With PBE, we obtain for a neutral O interstitial in HfN (space group P63/mmc) (under -3% of biaxial strain in the (0001) plane, 36-atom cell) a maximum displacement of a host atom from its unrelaxed position of 0.261 Å.
Calculations on a neutral Cu interstitial in Mg4SeTe3 (space group Cm) (32-atom cell) with PBE yield a maximum displacement of a host atom from its unrelaxed position of 0.439 Å.
Calculations on the neutral N interstitial (N_i) in marcasite-type RuAs2 (24 atoms per supercell) with r2SCAN yield a maximum displacement of a host atom from its unrelaxed position of 0.260 Å.
Calculations on the neutral H interstitial (H_i) in ZrTa2C3 (space group P-3m1, No. 164) (24 atoms per supercell) with PBEsol yield a maximum displacement of a host atom from its unrelaxed position of 0.071 Å.
With PBEsol, we obtain for neutral interstitial K (K_i) in ordered K0.8Na0.2Cl (space group I4/m, No. 87) (30 atoms per supercell) a maximum displacement of a host atom from its unrelaxed position of 2.531 Å.
Calculations on neutral interstitial S (S_i) in CuBiSCl2 (space group Cmcm, No. 63) (30 atoms per supercell) with PBE+D3(BJ) yield a maximum displacement of a host atom from its unrelaxed position of 1.083 Å.
With PBEsol, we obtain for neutral interstitial P (P_i) in ordered In0.4Ga0.2Al0.4P (space group I-4m2, No. 119) (30 atoms per supercell) a maximum displacement of a host atom from its unrelaxed position of 1.165 Å.
Calculations on the neutral Cu interstitial (Cu_i) in ordered Sn0.2Si0.8C (space group R3m, No. 160) (40 atoms per supercell) with r2SCAN yield a maximum displacement of a host atom from its unrelaxed position of 0.124 Å.
With PBE, we obtain for neutral interstitial Se (Se_i) in CdSnSeTe (space group R3m, No. 160) (28 atoms per supercell) a maximum displacement of a host atom from its unrelaxed position of 1.850 Å.
Calculations on neutral interstitial C (C_i) in SnC (space group P63mc, No. 186) (36 atoms per supercell) with PBEsol yield a maximum displacement of a host atom from its unrelaxed position of 0.597 Å.
Calculations on neutral interstitial Ga (Ga_i) in ordered In0.5Ga0.5N (space group P-4m2, No. 115) (32 atoms per supercell) with PBEsol yield a maximum displacement of a host atom from its unrelaxed position of 1.079 Å.
Calculations on neutral interstitial Ir (Ir_i) in hcp Ir (36 atoms per supercell) with PBE yield a maximum displacement of a host atom from its unrelaxed position of 1.113 Å.
With r2SCAN, we obtain for the neutral H interstitial (H_i) in Hf6O (space group P-31c, No. 163) (42 atoms per supercell) a maximum displacement of a host atom from its unrelaxed position of 0.027 Å.
With PBEsol, we obtain for the neutral Li interstitial (Li_i) in ordered Sn0.5Ge0.1Si0.4 (space group Cm, No. 8) (30 atoms per supercell) a maximum displacement of a host atom from its unrelaxed position of 0.062 Å.
With PBEsol, we obtain for a neutral H interstitial in L10 PtFe (space group P4/mmm) (32-atom cell) (remark: not the ground state) a maximum displacement of a host atom from its unrelaxed position of 0.046 Å.
With LDA, we obtain for a neutral S vacancy (V_S) in CaSeS (space group Cc, No. 9) (24 atoms per supercell) a maximum displacement of a host atom from its unrelaxed position of 0.656 Å.
Calculations on a neutral N interstitial in w-BN (space group P63mc) (36-atom cell) with PBEsol yield a maximum displacement of a host atom from its unrelaxed position of 0.611 Å.
With r2SCAN, we obtain for a neutral B vacancy (V_B) in Re2AlB2 (space group Cmmm, No. 65) (25 atoms per supercell) a maximum displacement of a host atom from its unrelaxed position of 0.110 Å.
With PBE, we obtain for a neutral O vacancy (V_O) (next to 1 W) in α-WO3 (space group P4/nmm, No. 129) (32 atoms per supercell) a maximum displacement of a host atom from its unrelaxed position of 0.445 Å.
With PBEsol, we obtain for a neutral O interstitial in SnGe2SiO8 (space group C2/m) (36-atom cell) a maximum displacement of a host atom from its unrelaxed position of 0.954 Å.
Calculations on a neutral Sb interstitial in Al4As3Sb (space group Cm) (under +1.2% of biaxial strain in the (10-10) plane (on the ordered crystal's own axes), 32-atom cell) with PBEsol yield a maximum displacement of a host atom from its unrelaxed position of 1.489 Å.
Calculations on the neutral H interstitial (H_i) in InP (32 atoms per supercell) with PBE yield a maximum displacement of a host atom from its unrelaxed position of 0.474 Å.
With PBEsol, we obtain for a neutral O vacancy (V_O) (4-fold site) in ordered Hf0.25Ti0.25Zr0.5O2 (space group I-42m, No. 121) (24 atoms per supercell) a maximum displacement of a host atom from its unrelaxed position of 0.230 Å.
With PBEsol, we obtain for a neutral Li interstitial in SnO2 (space group I4/m) (36-atom cell) a maximum displacement of a host atom from its unrelaxed position of 0.120 Å.